Q: What does MACE-MPA-0 (machine-learned potential) give for orthorhombic sodium lithium manganese chloride (NaLi₅MnCl₈) in #71?
A: The enthalpy of formation is -1.77 eV per atom.

Task: estimate the r²SCAN+D3(BJ) result for a 2D sheet of monoclinic ordered Hf₀.₅Zr₀.₅Se₂ in #13 (2 layers thick).
Answer: ionization potential (IP) 5.92 eV

Q: What does DFT (PBEsol) give for the (10-10) surface of CoFe in R-3m (3.6 Å film)?
A: The electron work function is 4.67 eV.

Task: estimate the rev-vdW-DF2 result for Cu2ZnSnSe3S in P1.
Answer: volume 23.1 Å3/atom

Task: estimate the DFT-LDA result for a 2D sheet of rhombohedral SnSb₂S₂Te₂ in #160 (1-layer) (remark: doubtful).
Answer: ionization potential (IP) 5.38 eV

Q: What does AM05 give for orthorhombic Ga₃As₂Sb in #44?
A: The volume is 25.0 Å3/atom.

Q: What does r²SCAN+D3(BJ) give for S-site Br (site 3 of 4) in hexagonal tantalum molybdenum sulfide (TaMo₃S₈) in #187 (substitution level 1/24)?
A: The a is 3.218 Å, the c-axis lattice parameter is 24.50 Å, the avg. dopant–NN distance (3 neighbors) is 2.623 Å and the change in average atomic volume is 0.298 %.

Q: What does DFT (PBEsol) give for the (110) surface of Rh in Fm-3m (5.3 Å film)?
A: The surface energy σ is 2.96 J m⁻².

Q: What does DFT-LDA give for the (010) facet of orthorhombic ordered Ta₀.₅Nb₀.₅As in #44 (slab thickness = 5.2 Å)?
A: The electron work function is 4.73 eV.

Q: What does r2SCAN meta-GGA give for trigonal ordered Sn₀.₅Ge₀.₂₅Si₀.₂₅ in #156?
A: The a is 4.246 Å, the c-axis lattice parameter is 7.157 Å, the density is 5.024 g/cc, the mean nearest-neighbor separation is 2.587 Å and the mean bond length at the Si site for 4-fold coordination is 2.560 Å.

Task: estimate the r²SCAN+D3(BJ) result for monoclinic ReMo₂S₃Se₃ in #8.
Answer: density of states N(E) averaged over approximately EF ± 0.2 eV 0.526 states/eV per atom

Task: estimate the PET-OMAD-S (machine-learned potential) result for rhombohedral ordered BePbAs₁.₅P₀.₅ in #160.
Answer: elastic stiffness constant C44 21.47 GPa and highest phonon frequency at q = 0 for the cell used in the calculation 481.2 cm⁻¹

Q: What does rigid-ion Morse (force field) give for the (010) facet of orthorhombic ordered Ge₀.₅Si₀.₅O₂ in #65 (slab thickness = 6.1 Å)?
A: The surface energy σ is 1.68 J m⁻².

Task: estimate the revPBE result for rhombohedral Hf₄CN₃ in #166.
Answer: density of states N(E) averaged over approximately EF ± 0.2 eV 0.260 states/eV per atom

Task: estimate the DFT (PBEsol) result for TiTaC2 in R-3m.
Answer: density of states N(E) averaged over approximately EF ± 0.4 eV 0.284 states/eV per atom

Q: What does MS2 give for the (001) facet of rock-salt TaC in #225 (slab thickness = 11.1 Å) (remark: doubtful: it includes the strain energy of another functional's geometry)?
A: The surface energy σ is 1.79 J m⁻².
In the lab, TaC (phase not stated) shows a mean surface energy of 1.29 J/m² (1373 K).

Task: estimate the DFT (PBE) result for tetragonal NiKPS₄ in #136.
Answer: calculated width of the largest electronic gap close to EF 0.893 eV and calculated energy of the lowest unoccupied state relative to the highest occupied state 0.893 eV

Q: What does PET-MAD-S 1.6 (machine-learned potential) give for Si-site P (site 5 of 8) in trigonal SnGe₃Si₈ in #156 (substitution level 1/24)?
A: The substitution energy is 0.22 eV.

Q: What does r²SCAN+rVV10 give for monoclinic W₄S₃O₅ in #8?
A: The enthalpy of formation is -1.62 eV per atom.

Q: What does DFT (PBEsol) give for neutral interstitial B in tetragonal nickel thallium aluminum nitride (Ni₆TlAlN₂) in #123 (40-site supercell, all Δμ = 0 relative to the elemental phases)?
A: The E_form is 1.22 eV.

Task: estimate the vdW-DF2 result for tetragonal ordered Na₀.₅Li₀.₅LaTi₂O₆ in #139 (remark: doubtful).
Answer: hole effective mass mh* harmonically averaged over directions 1.271 m_0

Task: estimate the PET-MAD-S 1.6+D3(BJ) (machine-learned potential) result for the (100) facet of tetragonal gallium aluminum phosphide (GaAl₂P₃) in #119 (slab thickness = 3.9 Å).
Answer: surface energy σ 0.91 J m⁻²

Task: estimate the SevenNet-0 (machine-learned potential) result for Al-site Zn in rhombohedral ordered Sc₀.₆Al₀.₄N in #166 (substitution level 1/8).
Answer: substitution energy 3.27 eV

Q: What does DFT (PBE) give for a 2D sheet of rhombohedral hafnium zirconium selenide (HfZr₂Se₆) in #148 (3 layers thick)?
A: The hole effective mass mh* harmonically averaged over directions is 0.184 m_0.